{"compound": "NpOSe", "space_group": "P4/nmm, tetragonal", "method": "PBEsol+U", "remark": "doubtful", "calculated E_gap [eV]": 0.00}
{"compound": "ordered CsCuCdSe1.5S0.5", "space_group": "Cm, monoclinic", "method": "GW (G0W0@PBEsol)", "calculated E_gap [eV]": 2.79}
{"compound": "HfTi4C2N3(110) slab", "space_group": "I4mm, tetragonal", "system": "4.3 Å slab", "method": "DFT-HSE06", "calculated E_gap [eV]": 0.00}
{"compound": "ordered Zr0.5Ti0.5SeS", "space_group": "P2/m, monoclinic", "method": "HSE06+D3(BJ)", "calculated E_gap [eV]": 0.75}